At the r2SCAN+rVV10 level, a gain peak (mostly the Si-H stretch of SiH bonded to three Si) in the infrared difference spectrum (after less before, reacting groups only, field normal to the surface, 20 cm-1 line width) of the step Si2H6(g) → Si2H5* + H* (at the two atoms of one dimer (bare Si and bare Si)) on bare Si(001)-2×1 (A_cell = 2.4 nm²) (remark: not checked against measurements; this method's intensities are noisy on Si and Ge, and weak ones by twofold or more; the product may have lower forms) shows an IR intensity increase ΔI per cell, as one line of the same peak height of 8.9 km/mol.
At the r2SCAN+rVV10 level, a gain peak (mostly the symmetric N-H stretch of weakly hydrogen-bonded NH2 bonded to Si) in the infrared difference spectrum (after less before, reacting groups only, field normal to the surface, 20 cm-1 line width) of the step N-H* + Si(nPr)Cl3 → N-Si(nPr)Cl2* + HCl on β-Si3N4(0001) with 6.0 NH2 and 6.0 NH per nm² (1.5 nm² cell) (remark: not checked against measurements; the product may have lower forms) shows an IR intensity increase ΔI per cell, as one line of the same peak height of 10 km/mol.
At the r2SCAN+rVV10 level, a gain peak (mostly the Si-O stretch of O bonded to two Si) in the infrared difference spectrum (after less before, reacting groups only, field normal to the surface, 20 cm-1 line width) of the step O-H* + SiH3(NiPr2) → O-SiH3* + HNiPr2 on a-SiO2 with 4.1 surface OH sites per nm² (A_cell = 1.5 nm²) (remark: not checked against measurements; one small patch, and a learned potential made the glass; the product may have lower forms) shows an IR intensity increase ΔI per cell, as one line of the same peak height of 120 km/mol.
At the r2SCAN+rVV10 level, a gain peak (mostly the O-C stretch of CH3 bonded to O; the lower in wavenumber of 2 such) in the infrared difference spectrum (after less before, reacting groups only, field normal to the surface, 20 cm-1 line width) of the step O-H* + Hf(OMe)4 → O-Hf(OMe)3* + MeOH on hydroxylated α-Al2O3(0001) with a bridging OH density of 15.3 nm⁻² (A_cell = 1.4 nm²) (remark: not checked against measurements; the product may have lower forms) shows an IR intensity increase ΔI per cell, as one line of the same peak height of 69 km/mol.